Task: estimate the linear response in PBEsol result for rock-salt scandium monoselenide.
Answer: electron-phonon coupling λ 0.92

Task: estimate the linear response in PBEsol result for Ti3SnN2 (space group P63/mmc).
Answer: electron-phonon coupling λ 0.84

Q: What does linear response in r²SCAN give for rock-salt LaS (space group Fm-3m)?
A: The electron-phonon coupling λ is 0.41.

Task: estimate the linear response in r²SCAN result for Ti₂GeSi (space group P2₁/m).
Answer: electron-phonon coupling λ 0.12

Task: estimate the linear response in PBEsol result for GaMo₂C MAX phase (space group P6₃/mmc).
Answer: electron-phonon coupling λ 0.71

Task: estimate the linear response in r²SCAN result for TiSc₄N₅ (space group I4/mmm).
Answer: electron-phonon coupling λ 0.40

Task: estimate the linear response in r²SCAN result for Sc3RuB7 (space group Cmcm).
Answer: electron-phonon coupling λ 0.29

Task: estimate the linear response in r²SCAN result for BaNa₃Ge₃ (space group P6₃/m).
Answer: electron-phonon coupling λ 0.54

Task: estimate the linear response in r²SCAN result for Y₃Se₄ (space group Cmmm).
Answer: electron-phonon coupling λ 0.25

Task: estimate the linear response in r²SCAN result for Sr2CaSi2N2 (space group P21/m).
Answer: electron-phonon coupling λ 0.18

Task: estimate the linear response in r²SCAN result for Ti2ZnN (space group Cmcm).
Answer: electron-phonon coupling λ 0.447

Task: estimate the linear response in r²SCAN result for PdP₃ (palladium triphosphide) (space group Im-3).
Answer: electron-phonon coupling λ 0.65